DFT results

compound & symmetry & method & result \\
\hline
Li2Pb3ZrSe6 & C2/m & r2SCAN+rVV10 & ΔH_f -1.06 eV per atom \\
YAu3 & P63/mmc & r²SCAN & Y 4d orbital occupancy per atom 2.1; DOS-weighted average of E − E_F over occupied Y 4d states -3.20 eV; Au 5d orbital occupancy per atom 9.7; DOS-weighted average of E − E_F over occupied Au 5d states -4.61 eV \\